We ran DFT-HSE06 on tetragonal BaMgAu2Ga(100) (I-4m2) (thickness t = 8.9 Å) (remark: doubtful: it includes the strain energy of another functional's geometry) and found that its surface formation energy is 0.74 J/m².
When a neutral lanthanum-on-iridium antisite (La_Ir) (site 2 of 3) in tetragonal LaIr2Ge (I4_1/amd) (supercell size: 32 atoms) is calculated with DFT-r2SCAN, the mean outward relaxation of the nearest neighbours around the defect is 0.372 Å and the largest displacement of a host atom is 0.375 Å.
When the (110) surface of ScHfRhZn (P4mm) (9.1 Å film) is calculated with r²SCAN+SOC, the surface formation energy is 1.56 J/m².
We ran DFT-PBEsol on the (010) surface of NbWMo4 (Cmm2) (8.9 Å film) and found that its work function Φ is 4.67 eV.
When neutral interstitial hydrogen (H_i) in rhombohedral Y2LuAlO6 (R-3) (supercell size: 30 atoms) is calculated with DFT (LDA) (remark: doubtful), the net magnetic moment of the simulation cell (spin only) is 0.002 μB and the largest single-site spin moment (m_max) is 0.000 μB.
We ran DFT-PBEsol on a neutral Pb vacancy (site 1 of 4) in Pb7S2Se2Te3 (C2/m) (42-atom cell, from the pure elements) and found that its formation energy E_f is 2.12 eV.
When RbTi5Se8 (C2/m) is calculated with r²SCAN+D3(BJ), the average DOS within approximately ±0.4 eV of the Fermi level is 0.657 states/eV per atom.
When tetragonal HfZrAg (I4mm) is calculated with DFT-PBEsol, the average DOS within approximately ±0.2 eV of the Fermi level is 0.517 states/eV per atom and the mean carrier speed at the Fermi energy is 4.401 10⁵ m/s.
We ran DFT-r2SCAN on K substituting for Sr in Sr2CaPt7Si2 (C2/m) (1 in 6) and found that its substitution energy E_sub is 1.66 eV.
We ran DFT-PBEsol on cubic Mg2RuH6 (Fm-3m) and found that its calculated min. direct gap is 2.982 eV.
We ran r²SCAN+D4 on hexagonal MgAl2B6 (P6/mmm) and found that its average DOS within approximately ±0.2 eV of the Fermi level is 0.084 states/eV per atom.
When trigonal ZrCo2P2(11-20) (P-3m1) (thickness t = 7.3 Å) is calculated with MS-PBEl, the work function Φ is 4.20 eV.
We ran DFT-PBEsol on uranium-site niobium (Nb_U) in tetragonal cesium monouranate (Cs2UO4) (I4/mmm) (1 in every 5 substituted) and found that its substitution energy E_sub is 4.43 eV.
When a neutral Mo vacancy in Mg3MoO6 (R3) (70-atom cell, from the pure elements) is calculated with DFT-HSE06 (remark: doubtful: it includes the strain energy of another functional's geometry), the formation energy E_f is 15.58 eV.
We ran DFT-HSE06 on monoclinic Sr2BaCd3Pb2Te8 (C2/m) and found that its calculated energy gap is 0.72 eV.
When bismuth-site germanium (Ge_Bi) in tetragonal LaBiO2Te (I4mm) (1 in every 5 substituted) is calculated with DFT-PBEsol (remark: doubtful), the net magnetic moment of the simulation cell (spin only) is 0.184 μB and the largest single-site spin moment (m_max) is 0.033 μB.